DFT results

At the DFT-PBEsol level, a (010)-oriented AuZn5 surface [P21/m] (8.0-Å-thick slab) shows a γ_surf of 1.1 J/m².

At the DFT-PBEsol level, a (001)-oriented Sr2CaAu surface [Pnma] (10.7-Å-thick slab) shows a γ_surf of 0.6 J/m².

At the DFT-HSE06 level, a (100)-oriented BaNiSi surface [P4/nmm] (6.0-Å-thick slab) (remark: doubtful: it includes the strain energy of another functional's geometry) shows a γ_surf of 0.8 J/m².

At the DFT-HSE06 level, a (100)-oriented LuHOSe surface [P21/m] (10.1-Å-thick slab) shows a γ_surf of 0.5 J/m².

According to DFT-r2SCAN, a (110)-oriented Mg2Rh surface [I4/mmm] (8.9-Å-thick slab) has a γ_surf of 1.5 J/m².

At the DFT-HSE06 level, the (001) surface of Ni8Ga2Sb [C2/m] (5.5 Å film) (remark: doubtful: it includes the strain energy of another functional's geometry) shows a γ_surf of 2.0 J/m².

According to DFT-HSE06, a (001)-oriented FeAs4 surface [C2/m] (13.9-Å-thick slab) (remark: doubtful: it includes the strain energy of another functional's geometry) has a γ_surf of 1.7 J/m².

At the DFT-PBEsol level, a (110)-oriented YZrCo2 surface [P4/mmm] (4.5-Å-thick slab) shows a γ_surf of 1.4 J/m².

According to DFT-r2SCAN, a (001)-oriented Ti5NbAl6 surface [Immm] (5.9-Å-thick slab) has a γ_surf of 1.8 J/m².

At the DFT-HSE06 level, a (101)-oriented Zr4CoPd surface [P4/mcc] (6.2-Å-thick slab) (remark: doubtful: it includes the strain energy of another functional's geometry) shows a γ_surf of 1.8 J/m².

At the DFT-PBEsol level, a (100)-oriented La2Zn2In surface [P4/mbm] (10.8-Å-thick slab) shows a γ_surf of 1.0 J/m².

According to HSE03, the (101) surface of Nb5Mo4 [I4/mmm] (12.1 Å film) (remark: doubtful: it includes the strain energy of another functional's geometry) has a γ_surf of 3.0 J/m².

According to PET-OMat-S (machine-learned potential), a (10-10)-oriented Fe5Sn surface [P-3m1] (14.2-Å-thick slab) has a γ_surf of 2.0 J/m².

According to r2SCAN+SOC, a (110)-oriented CuAu-type LiBi surface (7.1-Å-thick slab) (remark: doubtful: it includes the strain energy of another functional's geometry) has a γ_surf of 0.4 J/m².

At the DFT-HSE06 level, a (100)-oriented Hg3Zn2Te5 surface [C2] (20.0-Å-thick slab) shows a γ_surf of 0.4 J/m².

According to MACE-MPA-0 (machine-learned potential), a (100)-oriented LiFeN surface [Pmn21] (7.1-Å-thick slab) has a γ_surf of 1.2 J/m².